* Heusler SnCo$_{2}$V: WC (remark: doubtful: it includes the strain energy of another functional's geometry) E$_{form}$ -0.1 eV/atom
* tetragonal HfSnO$_{2}$S in P4/mmm, No. 123: GLLB-SC orientationally averaged effective hole mass (harmonic average) 0.157 m0